| Formula | Symmetry | System | experiment | Functional | Result |
|---|---|---|---|---|---|
| TaWSe4 | Cm | isolated sheet, 2 monolayers | - | GGA-PBEsol | work function 5.4 eV |
| HfSn3S5Se2Te | P1 | - | - | PET-MAD-S 1.6 (machine-learned potential) | average volume per atom 26 Å³/atom |
| β-Si3N4 | - | neutral missing Si atom, cell size N_atoms = 28 | undoped Si3N4 (amorphous): band gap = 5.0 eV (298 K) | HSE03 | calculated largest gap near E_F 4.204 eV; calculated occupied-unoccupied gap 0.000 eV; total spin moment per cell 2.001 μ_B; highest spin moment of any atom 0.772 μ_B |
| Sb2S3 | R-3m | neutral missing S atom (3-fold site), 35-atom supercell at -0.5% (0001) epitaxial strain | undoped Sb2S3 (orthorhombic): band gap = 1.7 eV (0 K, approximate) | HSE06@PBE | calculated largest gap near E_F 0.711 eV; calculated occupied-unoccupied gap 0.711 eV |